[r2SCAN+rVV10] orthorhombic LaSbTe₃ [Cmcm]: magnetic moment = 0.0 μB/atom
[r2SCAN+rVV10] triclinic GeMoP₆Si [P1]: magnetic moment = 0.0 μB/atom
[r2SCAN] Mg3IrO5 [Pmmm]: magnetic moment = 0.1 μB/atom
[r2SCAN] Ca3Ga3As4 [P-3m1]: magnetic moment = 0.0 μB/atom
[r2SCAN] NaSr8Ta3O15 [P3] (remark: the magnetic order is undecided): magnetic moment = 0.1 μB/atom
[r2SCAN+U] monoclinic KNiO₄Y₂ [C2/m]: magnetic moment = 0.0 μB/atom
[r2SCAN+rVV10] triclinic Ag₄MnO₃S [P1]: magnetic moment = 0.0 μB/atom
[r2SCAN+rVV10] tetragonal GeMoNb₂O₁₀ [P4̄]: magnetic moment = 0.0 μB/atom